* zircon-type HfSiO₄, Ti_Hf, minimum-energy configuration at every charge state: r2SCAN (remark: the supercell may bias an open shell's anisotropy; not checked against measurements) slope of the formation energy with tensile biaxial strain in the (001) plane (charge -2, Fermi level at the valence band top) -88 meV/%, slope of the formation energy with tensile strain under uniaxial stress along [100] (charge -2, Fermi level at the valence band top, minimum over orientations) -59 meV/%, slope of the formation energy with tensile strain under uniaxial stress along [100] (charge -2, Fermi level at the valence band top, maximum over orientations) -24 meV/%
* bixbyite In₂O₃, Os_In, minimum-energy configuration at every charge state: r2SCAN (remark: the supercell may bias an open shell's anisotropy; not checked against measurements) slope of the formation energy with tensile biaxial strain in the (001) plane (charge +3, Fermi level at the valence band top, minimum over orientations) -24 meV/%, slope of the formation energy with tensile biaxial strain in the (001) plane (charge +3, Fermi level at the valence band top, maximum over orientations) 2 meV/%, slope of the formation energy with tensile strain under uniaxial stress along [110] (charge +3, Fermi level at the valence band top, minimum over orientations) -17 meV/%, slope of the formation energy with tensile strain under uniaxial stress along [110] (charge +3, Fermi level at the valence band top, maximum over orientations) 1 meV/%
* rutile GeO₂, N_O–V_O complex, minimum-energy configuration at every charge state: DD-r²SCAN (remark: the supercell may bias an open shell's anisotropy; not checked against measurements) slope of the formation energy with tensile biaxial strain in the (001) plane (charge +2, Fermi level at the valence band top) -60 meV/%, slope of the formation energy with tensile strain under uniaxial stress along [100] (charge +2, Fermi level at the valence band top) -16 meV/%
* alpha-Al2O3 (space group R-3c), Mg on Al's site next to interstitial H, in its lowest form at each charge: r2SCAN (remark: the supercell may bias an open shell's anisotropy; not checked against measurements) slope of the formation energy with tensile biaxial strain in the (001) plane (charge +2, Fermi level at the valence band top) -98 meV/%, slope of the formation energy with tensile strain under uniaxial stress along [100] (charge +2, Fermi level at the valence band top, minimum over orientations) -51 meV/%, slope of the formation energy with tensile strain under uniaxial stress along [100] (charge +2, Fermi level at the valence band top, maximum over orientations) -23 meV/%
* InGaZnO₄ (space group P2/m), Zn_Ga–Zn_Ga complex, cation-ordered supercell, global-minimum configuration found per charge state: HSE06 (remark: the supercell may bias an open shell's anisotropy; not checked against measurements) slope of the formation energy with tensile biaxial strain in the (001) plane (charge +1, Fermi level at the valence band top) -54 meV/%, slope of the formation energy with tensile strain under uniaxial stress along [100] (charge +1, Fermi level at the valence band top) -6 meV/%
* β-Si3N4 (space group P63/m), Rh on Si's site, in its lowest form at each charge: HSE06 (remark: the supercell may bias an open shell's anisotropy; not checked against measurements) slope of the formation energy with tensile biaxial strain in the (001) plane (charge 0) -144 meV/%, slope of the formation energy with tensile strain under uniaxial stress along [100] (charge 0, minimum over orientations) -156 meV/%, slope of the formation energy with tensile strain under uniaxial stress along [100] (charge 0, maximum over orientations) 18 meV/%
* beta-Ga₂O₃ (space group C2/m), Li_Ga–Li_Ga complex, minimum-energy configuration at every charge state: HSE06 (remark: the pair may not be bound; the supercell may bias an open shell's anisotropy; not checked against measurements) slope of the formation energy with tensile biaxial strain in the (001) plane (charge -3, Fermi level at the valence band top) -97 meV/%, slope of the formation energy with tensile strain under uniaxial stress along [100] (charge -3, Fermi level at the valence band top) -27 meV/%
* monoclinic HfO₂ (space group P2₁/c), Mn_Hf, minimum-energy configuration at every charge state: HSE06 (remark: the supercell may bias an open shell's anisotropy; not checked against measurements) slope of the formation energy with tensile biaxial strain in the (001) plane (charge -2, Fermi level at the valence band top) -125 meV/%, slope of the formation energy with tensile strain under uniaxial stress along [100] (charge -2, Fermi level at the valence band top) -98 meV/%
* rutile SnO2 (space group P42/mnm), Ru on Sn's site, in its lowest form at each charge: HSE06 (remark: the supercell may bias an open shell's anisotropy; not checked against measurements) slope of the formation energy with tensile biaxial strain in the (001) plane (charge +1, Fermi level at the valence band top) 77 meV/%, slope of the formation energy with tensile strain under uniaxial stress along [100] (charge +1, Fermi level at the valence band top) 16 meV/%
* rhombohedral LaAlO₃ (space group R-3c), Cu_Al, minimum-energy configuration at every charge state: HSE06 (remark: rough, as the host's stress is far from linear; the supercell may bias an open shell's anisotropy; not checked against measurements) slope of the formation energy with tensile biaxial strain in the (001) plane (charge -1, Fermi level at the valence band top) -180 meV/%, slope of the formation energy with tensile strain under uniaxial stress along [100] (charge -1, Fermi level at the valence band top, minimum over orientations) -52 meV/%, slope of the formation energy with tensile strain under uniaxial stress along [100] (charge -1, Fermi level at the valence band top, maximum over orientations) -32 meV/%
* quartz (SiO₂) (space group P3₂21), C_O, minimum-energy configuration at every charge state: HSE06 (remark: the supercell may bias an open shell's anisotropy; not checked against measurements) slope of the formation energy with tensile biaxial strain in the (001) plane (charge -1, Fermi level at the valence band top) -45 meV/%, slope of the formation energy with tensile strain under uniaxial stress along [100] (charge -1, Fermi level at the valence band top, minimum over orientations) -39 meV/%, slope of the formation energy with tensile strain under uniaxial stress along [100] (charge -1, Fermi level at the valence band top, maximum over orientations) -9 meV/%
* MgO, N_O–Hᵢ complex, minimum-energy configuration at every charge state: HSE06 (remark: the supercell may bias an open shell's anisotropy; not checked against measurements) slope of the formation energy with tensile biaxial strain in the (001) plane (charge +1, Fermi level at the valence band top, minimum over orientations) -101 meV/%, slope of the formation energy with tensile biaxial strain in the (001) plane (charge +1, Fermi level at the valence band top, maximum over orientations) -88 meV/%, slope of the formation energy with tensile strain under uniaxial stress along [110] (charge +1, Fermi level at the valence band top, minimum over orientations) -66 meV/%, slope of the formation energy with tensile strain under uniaxial stress along [110] (charge +1, Fermi level at the valence band top, maximum over orientations) -20 meV/%